Calculated properties

crystal & theory & remark & adatom adsorption energy at the lower step edge, referenced to the isolated atom (negative if bound) [eV] \\
\hline
isolated W adatom at the B-type step (triangular microfacet) on Pt(111) & r2SCAN+rVV10 & this method missed its lab check on metal adatoms; the adatom is metastable, as it's lower once it enters or rearranges the surface; the slab's magnetism may be an artefact & -7.536 \\
single Ir adatom at a square-microfacet (A-type) step on the Rh(111) surface & r2SCAN+rVV10 & this method missed its lab check on metal adatoms; the adatom is metastable, as it's lower once it enters or rearranges the surface; the slab's magnetism may be an artefact & -6.659 \\
single Ir adatom at an Zn-substituted B-type step of Ir(111), with every second edge atom replaced by Zn & RPBE & the same calculation in r2SCAN+rVV10 missed its lab check on metal adatoms; the adatom is metastable, as it's lower once it enters or rearranges the surface; the added element's arrangement is assumed & -5.530 \\
isolated Cu adatom at an Ti-alloyed close-packed step edge on Cu(100) (Ti in alternate edge sites) & RPBE & the same calculation in r2SCAN+rVV10 missed its lab check on metal adatoms; the added element's arrangement is assumed & -2.987 \\
lone Al adatom at a B-type step edge on the Al(111) surface & DFT-PBEsol & the same calculation in r2SCAN+rVV10 missed its lab check on metal adatoms & -3.538 \\
single Ru adatom at an A step (square microfacet) of Ru(0001) whose edge carries Ag in every third site & RPBE & the same calculation in r2SCAN+rVV10 missed its lab check on metal adatoms; the adatom is metastable, as it's lower once it enters or rearranges the surface; the added element's arrangement is assumed & -5.732 \\
a single Mo adatom at a close-packed step, with In in every second site of its edge, of Mo(110) & RPBE & the same calculation in r2SCAN+rVV10 missed its lab check on metal adatoms; the adatom is metastable, as it's lower once it enters or rearranges the surface; the added element's arrangement is assumed & -5.130 \\
a single W adatom at a close-packed step of W(110) & r2SCAN+rVV10 & this method missed its lab check on metal adatoms; the slab's magnetism may be an artefact & -7.551 \\
a single Mo adatom at a close-packed step of fcc Co(100) & RPBE & the same calculation in r2SCAN+rVV10 missed its lab check on metal adatoms; the adatom is metastable, as it's lower once it enters or rearranges the surface & -4.045 \\
isolated Cu adatom at a close-packed step edge of Ta(110) & r2SCAN+rVV10 & this method missed its lab check on metal adatoms; the program warned about an electronic state; the slab's magnetism may be an artefact & -4.480 \\
a single Ru adatom at a B step (with a triangular microfacet) of Ni(111) & RPBE & the same calculation in r2SCAN+rVV10 missed its lab check on metal adatoms; the adatom is metastable, as it's lower once it enters or rearranges the surface & -4.794 \\
Os monomer at an A step, the kind with square microfacets, on Os(0001) & RPBE & the same calculation in r2SCAN+rVV10 missed its lab check on metal adatoms & -7.318 \\